Computed values

## C_3≡N configuration, N substituting for the dangling-bond Si, near the Al2O3/4H-SiC(0001) interface, 0.9 Å into the 4H-SiC from interface 1, the Si face, (0001), of 4H-SiC against Al2O3
r2SCAN meta-GGA results
remark: one site in one model; not checked against measurements
passivation reaction energy (negative if exothermic) exchanging atoms with N2 molecules and Si (Fermi level at mid-gap of 4H-SiC): 2.95 eV

## Si2N2O on (001) silicon, Si dangling bond (backed by three Si, a centre of the Pb family) with N in place of the Si near the interface, 0.9 Å into the Si from interface 1
HISS results
remark: one site in one model; not checked against measurements
passivation reaction energy (negative if exothermic) exchanging atoms with N2 molecules and Si (Fermi level at mid-gap of Si): 0.79 eV